{"formula": "fcc Cu(110) contact to cubic ZnTe(110)", "xc": "r2SCAN+rVV10 with HSE06 band edges", "remark": "this method failed a lab check: a barrier's change between two metals on one substrate", "n-type barrier height [eV]": 0.955, "p-type barrier height [eV]": 1.08}
{"formula": "cubic YbHg(100) contact to orthorhombic Sr₃GeO(010)", "xc": "r2SCAN+rVV10 with HSE06 band edges", "remark": "this method failed a lab check: a barrier's change between two metals on one substrate", "n-type barrier height [eV]": 0.489, "p-type barrier height [eV]": 0.168}
{"formula": "single-layer MoTe₂ in contact with W(100)", "xc": "r2SCAN+rVV10 with HSE06 band edges", "remark": "the sheet didn't stay whole; this method failed a lab check: a barrier's change between two contacts, against spectra", "n-type barrier height [eV]": 0.708, "p-type barrier height [eV]": 0.668}
{"formula": "Fm-3m Ag(100) on R-3m Ba3Nb2O8(01-15), fit 4", "xc": "r2SCAN+rVV10 with HSE06 band edges", "remark": "this method failed a lab check: a barrier's change between two metals on one substrate", "n-type barrier height [eV]": 2.03, "p-type barrier height [eV]": 4.16}